Computed values

formula	space group	system	theory	remark	result
Sc₃In₃Ga₂N₈	#10	-2.4% (010) biaxial strain	r²SCAN	without LO-TO splitting	ω_max(Γ) 679 cm^-1
AgAuCdGeTe₄	#82	-	r²SCAN	without LO-TO splitting	ω_max(Γ) 206 cm^-1
SrCaSn₂O₆	#38	-	GGA-PBEsol	-	atomic volume 12.7 Å³/atom
Hf₃MoZr₂C₂N₄	#38	-	LDA	doubtful: it includes the strain energy of another functional's geometry	enthalpy of formation -1.69 eV per atom
YCuOTe	#129	-	PET-OMat-S (machine-learned potential)	-	lowest q = 0 optical phonon frequency ν_opt (minus sign if imaginary) 50.40 cm^-1
AgAuCdSiS₄	#82	-	HSE06	-	atomic volume 22.2 Å³/atom
Ba₂OsBiO₆	#148	-	GGA-PBEsol	not the ground state; without LO-TO splitting	ω_max(Γ) 716 cm^-1
scandium orthoarsenate	#65	-	GGA-PBEsol	-	effective mass of electrons 0.34 m_0
Zr₂Cu₂GeSiP₂	#115	-	r²SCAN+D3(BJ)	-	atomic volume 15.2 Å³/atom
PbSiS₂Se₂	#5	-	PET-OMAD-S (machine-learned potential)	-	K_0 12 GPa
In3Al2N4As	R3m	-2% biaxial strain in the (10-10) plane	GGA-PBEsol	-	atomic volume 15.2 Å³/atom
Pb₄S₂SeTe	#99	ε_[100] = +1.5%, uniaxial	rev-vdW-DF2	-	energy relative to the unstrained structure 1.124 meV atom⁻¹; applied uniaxial stress (σ > 0 for tension) 0.785 GPa
Pt₅S₃Se₅Te₂	#156	at 8 gigapascals	r²SCAN+D3(BJ)	-	unit-cell parameter a 3.712 Å; cell length c 23.14 Å; crystallographic density D_x 10.35 g/cm^3; average nearest-neighbor distance ⟨d_NN⟩ 2.480 Å; shortest center-to-vertex distance in the S coordination polyhedron 2.421 Å; maximum first-shell bond length around sulfur 2.423 Å
Co₂NbSi₃	#115	-	r²SCAN	without LO-TO splitting	ω_max(Γ) 385 cm^-1
ZrTiAs	#139	at 15 gigapascals	AM05	-	atomic volume 15.8 Å³/atom
Sr₂PdPt	#160	-	HSE06	-	enthalpy of formation -0.65 eV per atom